Simulation summary

Formula & Symmetry & System & Functional & Remark & Result \\
\hline
w-aluminium nitride & - & S–vacancy complex (S$_\text{N}$–V$_\text{Al}$), charge -1, spin 1/2, about C1 symmetry, nucleus: S with 3 Al at 2.21 to 2.24 Å, part of the defect, 3.0 Å from the atom with the most spin & DD-PBE0 on HSE06 geometries & - & ³³S nuclear quadrupole coupling constant 3.82 MHz; Voronoi spin population of the atom 0.043 electrons \\
alpha-germanium & - & S–vacancy complex (S$_\text{Ge}$–V$_\text{Ge}$), at the measured lattice, charge -1, spin 1/2, about Cs symmetry, nucleus: S with 3 Ge at 2.41 Å, part of the defect, 3.84 Å from the atom with the most spin & HSE06 & probably depends on the cell's size; sensitive to the k-mesh & ³³S nuclear quadrupole coupling constant 24.5 MHz; asymmetry of the EFG tensor 0.07; Voronoi spin population of the atom 0.005 electrons; atomic p spin population ρ$_p$ (PAW sphere) 0.002 electrons \\
m-hafnium dioxide & - & S–Sr complex (S$_\text{O}$–Sr$_\text{Hf}$), charge -1, spin 1/2, on the O site with 3 Hf at a mean 2.08 Å, about C1 symmetry, nucleus: S with 2 O at 2.33 to 2.56 Å, 3 Hf at 2.44 to 2.73 Å and 1 Sr at 2.92 Å, part of the defect and with the most spin & HSE06 & this charge is never the stable one & ³³S nuclear quadrupole coupling constant -30.7 MHz; asymmetry of the EFG tensor 0.11; Voronoi spin population of the atom 0.576 electrons; site-projected net spin of s character (PAW sphere) 0.015 electrons; atomic p spin population ρ$_p$ (PAW sphere) 0.378 electrons; d-projected spin magnetization within the atom's PAW sphere 0.004 electrons \\
4H-carborundum & No. 186 & S atom occupying a C lattice site adjacent to a vanadium atom occupying a Si lattice site, 4H polytype, charge 0, spin 3/2, on the quasi-cubic site of C and the quasi-cubic site of Si, about Cs symmetry, nucleus: S with 3 Si at 2.17 Å and 1 V at 2.30 Å, part of the defect, 2.3 Å from the atom with the most spin & HSE06 & - & ³³S nuclear quadrupole coupling constant 8.68 MHz; asymmetry of the EFG tensor 0.15; Voronoi spin population of the atom 0.067 electrons; site-projected net spin of s character (PAW sphere) -0.006 electrons; atomic p spin population ρ$_p$ (PAW sphere) -0.023 electrons; d-projected spin magnetization within the atom's PAW sphere 0.029 electrons \\